First-principles data

crystal, space group, system, functional, remark, ²⁹Si a_iso [MHz], ²⁹Si dipolar hyperfine coupling T (A∥ = a_iso + 2T) [MHz]
zinc-blende SiGe, -, "pair made of F at an interstitial site and B at the Ge position (F_{i}–B_{Ge}), an ordered alloy, charge -1, spin 1/2, about Cs symmetry, nucleus: Si with 4 Ge at 2.36 to 2.41 Å, 2.36 Å from the atom with the most spin, mean of 2 alike", PBEsol on HSE06 geometries, this charge is never the stable one; probably depends on the cell's size; the isotropic part lacks core polarization, -64.4, -2.62
HfSiO4, I41/amd, "Si on Hf's site next to interstitial H, charge +2, spin 1/2, about C1 symmetry, nucleus: Si with 5 O at 1.68 to 1.92 Å and 1 Si at 2.51 Å, part of the defect, 3.18 Å from the atom with the most spin", PBEsol on HSE06 geometries, the isotropic part lacks core polarization, 1.38, -0.25
4H-carborundum, -, "pair made of Mg at the Si position and F at the C position (Mg_{Si}–F_{C}), 4H polytype, charge 0, spin 1/2, on the hexagonal site of C and the quasi-cubic site of Si, about C1 symmetry, nucleus: Si with 4 C at 1.86 to 1.89 Å, 2.93 Å from the atom with the most spin", r2SCAN on HSE06 geometries, this charge is never the stable one; the isotropic part lacks core polarization, -23.2, -1.96
low quartz (silicon(IV) oxide), -, "Ir at the Si position (Ir_{Si}), charge -1, spin 1, about C2 symmetry, nucleus: Si with 4 O at 1.60 to 1.62 Å, 3.03 Å from the atom with the most spin, mean of 2 alike", DD-PBE0 on HSE06 geometries, the isotropic part lacks core polarization, 3.56, -0.52
zinc-blende gallium monophosphide, -, "pair made of a vacancy on the Ga sublattice and Si at the Ga position (V_{Ga}–Si_{Ga}), charge -1, spin 1/2, about C1 symmetry, nucleus: Si with 4 P at 2.22 to 2.30 Å, part of the defect, 4.54 Å from the atom with the most spin", PBEsol on HSE06 geometries, the isotropic part lacks core polarization, 1.74, -0.15
wurtzite AlN, P63mc, "Hf on Al's site next to Si on Al's site, charge +1, spin 1/2, about C1 symmetry, nucleus: Si with 4 N at 1.73 to 1.78 Å, part of the defect, 3.25 Å from the atom with the most spin", DFT-HSE06, sensitive to the k-mesh; the isotropic part lacks core polarization, -76.1, -2.90
diamond cubic elemental silicon, -, "pair made of a substitutional Se atom and a substitutional Pt atom (Se_{Si}–Pt_{Si}), charge 0, spin 1, about C3v symmetry, nucleus: Si with 4 Si at 2.36 Å, 7.7 Å from the atom with the most spin, mean of 6 alike", r2SCAN on HSE06 geometries, "the ground state is unsure; sensitive to the k-mesh; rough, as it's sensitive to the k-mesh; the isotropic part lacks core polarization", -4.42, -0.88
cubic yttrium sesquioxide, "Ia-3, No. 206", "Si at the Y position (Si_{Y}), charge 0, spin 1/2, on the Y site with 6 O at a mean 2.28 Å, about C1 symmetry, nucleus: Si with 4 O at 1.66 to 1.69 Å, part of the defect, 3.77 Å from the atom with the most spin", DFT-HSE06, this charge is never the stable one; the isotropic part lacks core polarization, -23.8, -0.77
beta-trisilicon tetranitride, -, "pair made of Si on the N site and Si on the N site (Si_{N}–Si_{N}), charge +1, spin 1/2, on the N site with 3 Si at a mean 1.73 Å and the N site with 3 Si at a mean 1.73 Å, about C3 symmetry, nucleus: Si with 4 Si at 2.20 to 2.43 Å, part of the defect, 2.43 Å from the atom with the most spin", r2SCAN on HSE06 geometries, this charge is never the stable one; the isotropic part lacks core polarization, -76.5, -40.3
sinoite (disilicon dinitride oxide), -, "pair made of N on the O site and N on the O site (N_{O}–N_{O}), charge +1, spin 1/2, about Cs symmetry, nucleus: Si with 4 N at 1.69 to 1.84 Å, 2.7 Å from the atom with the most spin, mean of 2 alike", DD-PBE0 on HSE06 geometries, the isotropic part lacks core polarization, 13.5, -0.84
baddeleyite (zirconium(IV) oxide), -, "pair made of Si at the Zr position and Si at the Zr position (Si_{Zr}–Si_{Zr}), charge -1, spin 1/2, about C1 symmetry, nucleus: Si with 4 O at 1.64 to 1.67 Å, part of the defect, 5.87 Å from the atom with the most spin", r2SCAN on HSE06 geometries, this charge is never the stable one; the isotropic part lacks core polarization, 0.01, -0.05
monoclinic hafnium(IV) oxide, "P21/c, No. 14", "pair made of Si at the Hf position and Mg at the Hf position (Si_{Hf}–Mg_{Hf}), charge -1, spin 1/2, about C1 symmetry, nucleus: Si with 5 O at 1.67 to 1.84 Å, part of the defect, 1.72 Å from the atom with the most spin", DFT-HSE06, this charge is never the stable one; the isotropic part lacks core polarization, 22.0, -0.54